Simulation summary

Task: estimate the DD-RSH-CAM result for a substitutional Al impurity at the Si site (AlSi) in α-Si$_3$N$_4$ (Wyckoff position 6c, coordinated by 4 N at an average distance of 1.73 Å) (remark: a lower state may be missing; the carriers may be the host's own; a charge may not be stable; this method missed its lab check).
Answer: transition level above valence band (+1/0) 0.54 eV and transition level below conduction band (+1/0) 6.72 eV

Q: What does DD-RSH-CAM give for Mn at an interstitial site (Mn$_{i}$) in ferroelectric orthorhombic ZrO$_2$ (remark: a lower state may be missing; less sure for a partly filled d or f shell; a charge may not be stable; this method missed its lab check)?
A: The transition level above valence band (+1/0) is 5.31 eV, the transition level below conduction band (+1/0) is 1.16 eV, the transition level above valence band (0/-1) is 5.46 eV, the transition level below conduction band (0/-1) is 1.01 eV, the transition level above valence band (-1/-2) is 5.79 eV and the transition level below conduction band (-1/-2) is 0.68 eV.

Q: What does r2SCAN+rVV10 give for H adsorbed on free-standing single-layer 2H-WS$_2$ (remark: such values missed their lab check)?
A: The transition level above valence band (0/-1) is 1.88 eV, the transition level below conduction band (0/-1) is 0.10 eV and the transition level relative to the vacuum level (0/-1) is -4.08 eV.

Q: What does hybrid DFT (HSE06) give for a substitutional Sr impurity at the Ge site (SrGe) in zinc blende Ge$_{0.5}$Si$_{0.5}$ (F-43m) (remark: a charge may not be stable; not converged with the cell's size)?
A: The transition level above valence band (-1/-2) is 0.81 eV and the transition level below conduction band (-1/-2) is 0.29 eV.

Task: estimate the HISS result for a vacancy of Si next to interstitial F in diamond cubic Si (Fd-3m) (net spin 1 μB at charge 0 and 2 μB at charge -1) (remark: the spin is unsure; this method missed its lab check).
Answer: transition level above valence band (0/-1) 1.11 eV and transition level below conduction band (0/-1) 0.31 eV

Q: What does HISS give for H at an interstitial site (H$_{i}$) in monoclinic HfO$_2$ (P2$_1$/c) (total spin moment of 1 μB in the 0 charge state and 0 μB in the -1 charge state) (remark: one charge is never the lowest (negative U); this method missed its lab check)?
A: The transition level above valence band (0/-1) is 3.30 eV and the transition level below conduction band (0/-1) is 3.28 eV.

Q: What does DFT (r2SCAN) give for interstitial oxygen in amorphous indium gallium oxide (In:Ga = 1:1) (at a site where it rests at charge 0 as a peroxide ion, with O bonded to Ga at 1.93 Å, and O bonded to Ga at 1.87 Å, Ga at 1.91 Å) (remark: a learned potential made the glass; not checked against measurements, and a related check on crystals missed; one site in one model)?
A: The transition level above valence band (0/-2) is 0.70 eV.

Task: estimate the r2SCAN+rVV10 + SOC result for a vacancy of As beside a vacancy of As in free-standing monolayer arsenene (buckled honeycomb) (remark: its spin or shape changed in this method; a lower state was found; such values missed their lab check).
Answer: transition level above valence band (+1/0) -0.96 eV, transition level below conduction band (+1/0) 2.75 eV and transition level relative to the vacuum level (+1/0) -6.50 eV

Q: What does hybrid DFT (HSE06) give for the O self-interstitial (O$_{i}$) in InGaZnO$_4$ (P2/m) (ordered cations, spin moment of 1 μB in the +1 charge state and 0 μB in the 0 charge state)?
A: The transition level above valence band (+1/0) is 0.76 eV and the transition level below conduction band (+1/0) is 2.26 eV.

Task: estimate the hybrid DFT (HSE06) result for F on O's site next to a vacancy of Al in theta-Al2O3 (C2/m) (in its lowest form at each charge) (remark: not checked against measurements).
Answer: transition level above valence band (-1/-2) 1.81 eV, pressure coefficient of the transition level's height above the valence band (-1/-2) 6 meV/GPa and pressure coefficient of the transition level's depth below the conduction band (-1/-2) 39 meV/GPa

Task: estimate the DFT (r2SCAN) result for a single Pb impurity in porous organosilicate glass (SiCOH) with methyl groups numbering two-thirds of the Si atoms (energetically preferred site of each cell, arithmetic mean over cells) (remark: not checked against measurements; the glass is a bond-switching model).
Answer: transition level above valence band (+2/+1) 1.65 eV and transition level above valence band (+1/0) 3.45 eV

Q: What does r2SCAN+rVV10 give for a vacancy of W beside O on Se's site in free-standing monolayer 2H-WSe2 (remark: such values missed their lab check)?
A: The transition level above valence band (-1/-2) is 1.83 eV, the transition level below conduction band (-1/-2) is -0.13 eV and the transition level relative to the vacuum level (-1/-2) is -3.51 eV.

Q: What does DD-r2SCAN give for substitutional Ag (AgGe) in diamond-cubic Ge (total spin moment of 2 μB in the -1 charge state and 1 μB in the -2 charge state) (remark: the spin is unsure)?
A: The transition level above valence band (-1/-2) is 0.52 eV and the transition level below conduction band (-1/-2) is 0.18 eV.
When Ge (Fd-3m) is measured, the defect level below the conduction band is 0.144 eV (for Ag, acceptor, 2-/3- transition, substitutional, DLTS) and the defect level below the conduction band is 0.144 eV (for Ag, acceptor, 2-/3-, substitutional, not corrected for capture barrier, DLTS).

Task: estimate the r2SCAN+rVV10 result for interstitial carbon within the layer of free-standing single-layer 1T-SnS$_2$ (remark: depends on the cell's size; the same atoms are lower as another defect; such values missed their lab check).
Answer: transition level above valence band (+1/0) 1.40 eV, transition level below conduction band (+1/0) 0.56 eV, transition level relative to the vacuum level (+1/0) -5.72 eV, transition level above valence band (0/-1) 2.09 eV, transition level below conduction band (0/-1) -0.13 eV and transition level relative to the vacuum level (0/-1) -5.03 eV

Task: estimate the DD-r2SCAN result for a substitutional Ni impurity at the Si site (NiSi) in 4H-SiC (h configuration on the Si sublattice, M(q = 0) = 2 μ_B, M(q = -1) = 3 μ_B).
Answer: transition level above valence band (0/-1) 0.96 eV and transition level below conduction band (0/-1) 2.54 eV

Task: estimate the DD-r2SCAN result for the O-O pair (O$_{i}$–O$_{i}$) in hexagonal La$_2$O$_3$ (lowest-energy configuration for each charge state) (remark: not checked against measurements).
Answer: transition level above valence band (-2/-4) 2.46 eV, pressure coefficient of the transition level's height above the valence band (-2/-4) 24 meV/GPa and pressure coefficient of the transition level's depth below the conduction band (-2/-4) -21 meV/GPa